Calculated properties

Compound & Space group & Functional & Result & measured \\
\hline
L10 PdPt & P4/mmm, No. 123 & DFT-PBE & crystallographic density Dx 16.26 g cm⁻³; mean nearest-neighbor separation 2.789 angstrom; mean bond length at the Pd site for 12-fold coordination 2.792 angstrom; mean bond length at the Pt site for 12-fold coordination 2.792 angstrom & - \\
indium aluminum gallium telluride In2AlGaTe4 & P3m1, No. 156 & r²SCAN+D3(BJ) & crystallographic density Dx 5.213 g cm⁻³; mean nearest-neighbor separation 2.692 angstrom; lattice parameter a 4.186 angstrom; c-axis length 17.57 angstrom; mean bond length at the Ga site for 4-fold coordination 2.649 angstrom; mean bond length at the Al site for 4-fold coordination 2.642 angstrom & - \\
HfZrGeSiO8 & I-4, No. 82 & DFT-PBEsol & crystallographic density Dx 6.871 g cm⁻³; mean nearest-neighbor separation 1.788 angstrom; lattice parameter a 4.794 angstrom; c-axis length 10.48 angstrom; mean bond length at the Zr site for 8-fold coordination 2.203 angstrom; mean bond length at the Hf site for 8-fold coordination 2.184 angstrom & - \\
Sn3Ge3Se3Te2S & Amm2, No. 38 & DFT-PBEsol & crystallographic density Dx 5.988 g cm⁻³; mean nearest-neighbor separation 2.720 angstrom; lattice parameter a 5.859 angstrom; b-axis length 5.875 angstrom; c-axis length 17.69 angstrom; mean bond length at the Te site for 6-fold coordination 2.981 angstrom & - \\
HfGe2Si3N8 & Cm, No. 8 & DFT-PBEsol & crystallographic density Dx 6.336 g cm⁻³; mean nearest-neighbor separation 1.870 angstrom; lattice parameter a 9.957 angstrom; b-axis length 5.775 angstrom; c-axis length 5.789 angstrom; β (conventional cell) 125.0 ° & - \\
Cs2SnBr5Cl & I4mm, No. 107 & DFT-PBEsol & crystallographic density Dx 4.388 g cm⁻³; mean nearest-neighbor separation 2.846 angstrom; lattice parameter a 7.585 angstrom; c-axis length 10.78 angstrom; average Cl nearest-neighbor distance 2.462 angstrom; average Br nearest-neighbor distance 2.621 angstrom & - \\
SnMoSe2S2 & Pm, No. 6 & PBE+D3(BJ) & crystallographic density Dx 5.679 g cm⁻³; mean nearest-neighbor separation 2.528 angstrom; lattice parameter a 6.143 angstrom; b-axis length 3.507 angstrom; c-axis length 11.98 angstrom; β (conventional cell) 98.34 ° & - \\
Sb2SeSI2 & Pmc21 & PBE+D3(BJ) & crystallographic density Dx 5.651 g cm⁻³; mean nearest-neighbor separation 2.763 angstrom; lattice parameter a 4.082 angstrom; b-axis length 10.26 angstrom; c-axis length 8.539 angstrom; mean bond length at the Se site for 3-fold coordination 2.734 angstrom & - \\
MgY2GeSb & Pmc21, No. 26 & DFT-PBEsol & crystallographic density Dx 5.608 g cm⁻³; mean nearest-neighbor separation 2.861 angstrom; lattice parameter a 4.263 angstrom; b-axis length 7.438 angstrom; c-axis length 7.406 angstrom; average Ge nearest-neighbor distance 2.794 angstrom & - \\
ordered Cs0.5K0.5F & P4/mmm, No. 123 & DFT-r2SCAN & crystallographic density Dx 3.678 g cm⁻³; mean nearest-neighbor separation 2.866 angstrom; mean bond length at the Cs site for 6-fold coordination 2.873 angstrom; mean bond length at the K site for 6-fold coordination 2.873 angstrom & - \\
Cu3Ni3Se5S & P3m1, No. 156 & DFT-PBEsol & crystallographic density Dx 6.264 g cm⁻³; mean nearest-neighbor separation 2.301 angstrom; lattice parameter a 3.725 angstrom; c-axis length 17.50 angstrom; mean bond length at the S site for 4-fold coordination 2.244 angstrom; mean bond length at the Se site for 4-fold coordination 2.358 angstrom & - \\
BaSr2Ti3O9 & P-3m1 & DFT-r2SCAN & crystallographic density Dx 5.444 g cm⁻³; mean nearest-neighbor separation 2.126 angstrom; lattice parameter a 5.570 angstrom; c-axis length 6.815 angstrom; mean bond length at the Ba site for 12-fold coordination 2.798 angstrom; mean bond length at the Sr site for 12-fold coordination 2.777 angstrom & - \\
Ti2TaPd3Si2Ge & Pm, No. 6 & DFT-r2SCAN & crystallographic density Dx 8.858 g cm⁻³; mean nearest-neighbor separation 2.514 angstrom; lattice parameter a 6.458 angstrom; b-axis length 3.743 angstrom; c-axis length 6.467 angstrom; β (conventional cell) 119.7 ° & - \\
R8 Si & R-3 & DFT-r2SCAN & crystallographic density Dx 2.570 g cm⁻³; mean nearest-neighbor separation 2.350 angstrom; lattice parameter a 9.424 angstrom; c-axis length 5.661 angstrom; mean bond length at the Si site for 4-fold coordination 2.375 angstrom & Si (diamond type, Fd-3m): density 2.33 g/cm³ \\
Mn9AgIr2N3 & P-3m1 & DFT-PBE & crystallographic density Dx 9.343 g cm⁻³; mean nearest-neighbor separation 2.123 angstrom; lattice parameter a 5.559 angstrom; c-axis length 6.832 angstrom; mean bond length at the Ir site for 12-fold coordination 2.771 angstrom; mean bond length at the Ag site for 12-fold coordination 2.808 angstrom & - \\
C40 niobium disilicide & P6222, No. 180 & DFT-PBE & crystallographic density Dx 5.601 g cm⁻³; mean nearest-neighbor separation 2.589 angstrom; lattice parameter a 4.812 angstrom; c-axis length 6.611 angstrom; mean bond length at the Nb site for 10-fold coordination 2.716 angstrom & density 5.72 g/cm³ (C40, X-ray density), a = 4.785, c = 6.576 Å (CrSi2 type (C40), X-ray diffraction) \\
indium aluminum oxide InAlO3 & C2/m, No. 12 & DFT-PBE & crystallographic density Dx 5.592 g cm⁻³; mean nearest-neighbor separation 1.945 angstrom; lattice parameter a 11.31 angstrom; b-axis length 3.092 angstrom; c-axis length 6.662 angstrom; β (conventional cell) 104.7 ° & - \\
scandium tantalate & P21, No. 4 & DFT-PBEsol & crystallographic density Dx 7.425 g cm⁻³; mean nearest-neighbor separation 2.013 angstrom; lattice parameter a 4.999 angstrom; b-axis length 5.059 angstrom; c-axis length 5.202 angstrom; β (conventional cell) 99.71 ° & - \\
ScLaBiAlO6 & R3, No. 146 & DFT (LDA) & crystallographic density Dx 7.301 g cm⁻³; mean nearest-neighbor separation 2.011 angstrom; lattice parameter a 5.486 angstrom; c-axis length 13.50 angstrom; mean bond length at the Bi site for 6-fold coordination 2.398 angstrom; mean bond length at the La site for 6-fold coordination 2.514 angstrom & - \\
Ti2NbTaAl8 intermetallic & Cm, No. 8 & DFT-PBEsol & crystallographic density Dx 5.158 g cm⁻³; mean nearest-neighbor separation 2.708 angstrom; lattice parameter a 7.814 angstrom; b-axis length 7.931 angstrom; c-axis length 6.385 angstrom; β (conventional cell) 107.7 ° & - \\
Zr3S2Se2Te2 & C2 & r²SCAN+D3(BJ) & crystallographic density Dx 5.097 g cm⁻³; mean nearest-neighbor separation 2.659 angstrom; lattice parameter a 6.608 angstrom; b-axis length 11.44 angstrom; c-axis length 6.484 angstrom; β (conventional cell) 93.31 ° & - \\
CdTl3InAs4Se & R3m, No. 160 & DFT-PBE & crystallographic density Dx 6.483 g cm⁻³; mean nearest-neighbor separation 2.707 angstrom; lattice parameter a 4.456 angstrom; c-axis length 54.48 angstrom; mean bond length at the In site for 4-fold coordination 2.704 angstrom; mean bond length at the Tl site for 4-fold coordination 2.739 angstrom & - \\
zinc cadmium sulfide Zn2CdS3 & Cmc21, No. 36 & DFT-PBEsol & crystallographic density Dx 4.489 g cm⁻³; mean nearest-neighbor separation 2.355 angstrom; lattice parameter a 11.69 angstrom; b-axis length 6.753 angstrom; c-axis length 6.360 angstrom; mean bond length at the Zn site for 4-fold coordination 2.324 angstrom & - \\
Cr3Mo3Si2 & R32 & DFT-PBE & crystallographic density Dx 7.857 g cm⁻³; mean nearest-neighbor separation 2.421 angstrom; lattice parameter a 6.688 angstrom; c-axis length 8.183 angstrom; mean bond length at the Cr site for 14-fold coordination 2.743 angstrom; mean bond length at the Mo site for 14-fold coordination 2.752 angstrom & - \\
Ga4As2BrCl & Pm, No. 6 & DFT-PBEsol & crystallographic density Dx 4.178 g cm⁻³; mean nearest-neighbor separation 2.449 angstrom; lattice parameter a 5.910 angstrom; b-axis length 3.956 angstrom; c-axis length 9.249 angstrom; β (conventional cell) 90.65 ° & - \\
hafnium titanium zirconium nitride HfTi2Zr3N4 & Cm, No. 8 & DFT-PBEsol & crystallographic density Dx 7.658 g cm⁻³; mean nearest-neighbor separation 2.136 angstrom; lattice parameter a 15.35 angstrom; b-axis length 3.166 angstrom; c-axis length 5.391 angstrom; β (conventional cell) 91.61 ° & - \\
Mg4SnSiO8 & F-43m & DFT-PBEsol & crystallographic density Dx 4.222 g cm⁻³; mean nearest-neighbor separation 1.876 angstrom; lattice parameter a 8.365 angstrom; mean bond length at the Si site for 4-fold coordination 1.703 angstrom; mean bond length at the Sn site for 4-fold coordination 1.939 angstrom & - \\
lithium nitrate & R-3c, No. 167 & DFT-PBEsol & crystallographic density Dx 2.424 g cm⁻³; mean nearest-neighbor separation 1.435 angstrom; lattice parameter a 4.688 angstrom; c-axis length 14.89 angstrom; mean bond length at the Li site for 6-fold coordination 2.132 angstrom & density 2.38 g/cm³ (hexagonal), a = 4.692, c = 15.22 Å \\
ordered Sn0.75Si1.25C & Pm, No. 6 & DFT-r2SCAN & crystallographic density Dx 4.683 g cm⁻³; mean nearest-neighbor separation 2.004 angstrom; lattice parameter a 5.833 angstrom; b-axis length 2.920 angstrom; c-axis length 11.54 angstrom; β (conventional cell) 100.7 ° & - \\
Sn4Ge3C & P-43m, No. 215 & DFT-PBEsol & crystallographic density Dx 5.863 g cm⁻³; mean nearest-neighbor separation 2.413 angstrom; lattice parameter a 5.844 angstrom; mean bond length at the Ge site for 4-fold coordination 2.621 angstrom; mean bond length at the C site for 4-fold coordination 2.289 angstrom & - \\
ordered Zn0.5Cd0.5O & P-4m2, No. 115 & DFT-PBE & crystallographic density Dx 6.011 g cm⁻³; mean nearest-neighbor separation 2.066 angstrom; mean bond length at the Cd site for 4-fold coordination 2.217 angstrom; mean bond length at the Zn site for 4-fold coordination 2.015 angstrom & - \\
GeSc2SeTe2S & Imm2 & DFT-PBEsol & crystallographic density Dx 5.046 g cm⁻³; mean nearest-neighbor separation 2.712 angstrom; lattice parameter a 5.523 angstrom; b-axis length 5.536 angstrom; c-axis length 11.38 angstrom; mean bond length at the Te site for 4-fold coordination 2.806 angstrom & - \\